Within DFT-r2SCAN, calcium ruthenium oxide (CaRu2O6) in Pnma, No. 62 is found to have a shear modulus of 85.5 GPa, a Young's modulus of 216 GPa, a Poisson coefficient of 0.26, a calculated density of 5.38 g/cm3, a hydrostatic bulk modulus of 150 GPa and a universal anisotropy index A^U of 0.65.
the Co-Pt-Zn compound CoPtZn2 in Fm-3m, No. 225 was studied in DFT-r2SCAN, where its shortest Co–Zn bond length equals 2.58 Å and its shortest Pt–Zn bond length equals 2.58 Å.
Within DFT-HSE06, the Ni-Zn-Sn compound Ni5Zn2Sn in I4/mmm, No. 139 is found to have a calculated energy gap of 0.00 eV.
Within DFT-r2SCAN, TaNb6Ge in R-3m is found to have a formation enthalpy of -0.10 eV per atom.
palladium rhenium oxide (PdRe2O8) in P-3, No. 147 was studied in r2SCAN+rVV10, where its electron density-of-states effective mass equals 11 m_e, its effective density of states for electrons at T = 300 K equals 8.5e+20 cm^-3, its energy offset of the next same-spin conduction band equals 0.00 eV, its energy of the opposite-spin conduction band minimum above the CBM equals 1.39 eV, its hole effective mass equals 3.6 m_e and its m*_DOS,h equals 4.2 m_e.
calcium selenite in P2_1/c, No. 14 was studied in DFT-r2SCAN, where its shear modulus equals 36.4 GPa, its Young's modulus equals 91.4 GPa, its Poisson coefficient equals 0.25, its calculated density equals 3.91 g/cm3, its hydrostatic bulk modulus equals 58.6 GPa and its universal anisotropy index A^U equals 0.92.
Within r2SCAN+rVV10, C6H18CoHgN4Sb2Se5 in P-1, No. 2 is found to have an average atomic basin volume of selenium from Bader analysis of 34.8 Å³.
potassium lithium gold arsenide (KLi2Au2As2) in R-3m, No. 166 was studied in DFT-r2SCAN, where its DOS(EF) equals 0.14 per eV per atom.
potassium strontium vanadium fluoride (KSrVF6) in P-31c, No. 163 was studied in r2SCAN+U, where its V/N equals 17.2 Å³/atom.
Within DFT-r2SCAN, Sr2AuZn4Al3 in P-4m2 is found to have a ratio of absorption cross-section to particle volume for a small sphere suspended in water at wavelengths of 400 to 700 nm of 21 μm²/μm³ and a ratio of absorption cross-section to particle volume for a small sphere suspended in water at wavelengths of 700 to 1350 nm of 5.0 μm²/μm³.
strontium manganese scandium oxide (Sr3Mn2ScO9) in P-3m1, No. 164 was studied in r2SCAN+U, where its ratio of absorption cross-section to particle volume for a small sphere suspended in water at wavelengths of 400 to 700 nm equals 5.7 μm²/μm³ and its ratio of absorption cross-section to particle volume for a small sphere suspended in water at wavelengths of 700 to 1350 nm equals 2.2 μm²/μm³.
the Ca-Ag-Tl compound CaAgTl in P-6m2, No. 187 was studied in DFT-r2SCAN, where its DOS(EF) equals 0.45 per eV per atom.